r²SCAN run on Zr4N5 in I4/m finished: crystal density = 6.14 g/cm^3, formation energy with respect to competing phases = 47 meV per atom, energy of cohesion = 6.98 eV per atom, Fermi-level density of states = 0.19 per eV per atom
r²SCAN+U run on Mn3Al8O18 in P-1 finished: crystal density = 4.26 g/cm^3, formation energy with respect to competing phases = 16 meV per atom
r²SCAN+D4 run on AsNF8 in P1 finished: crystal density = 2.82 g/cm^3, formation energy with respect to competing phases = 5 meV per atom
r²SCAN+rVV10 run on KFeTe2 in I-4m2 finished: crystal density = 4.65 g/cm^3, energy of cohesion = 3.25 eV per atom